DFT results

Crystal; Method; Remark; Reaction energy of formation from gaseous CH₄, SiH₄, H₂O and H₂ [eV]
Si(CH3)(OH) adsorbed on W(110); r2SCAN+rVV10//rev-vdW-DF2; the same calculation in rev-vdW-DF2 missed its lab check; -2.37